Calculated properties

Q: What does DD-PBE0 on HSE06 geometries give for the F-Ti pair (F$_\text{O}$–Ti$_\text{Hf}$) in orthorhombic hafnium(IV) oxide (Pca2$_{1}$) (charge 0, spin 1/2, on the O site with 3 Hf at a mean 2.10 Å, about C1 symmetry, nucleus: Hf with 7 O at 2.04 to 2.23 Å, 3.33 Å from the atom with the most spin) (remark: hardly checked against measurements for such a metal; the electron may be partly the host's own; the isotropic part lacks core polarization)?
A: The isotropic component of the ¹⁷⁷Hf hyperfine tensor is 10.9 MHz and the ¹⁷⁷Hf dipolar HFC A$_{dip}$ (A∥ = A$_{iso}$ + 2A_dip) is -0.24 MHz.